DFT (LDA) run on trigonal VMoSTe3 (space group #156) finished: magnetic moment = 0.11 μB per atom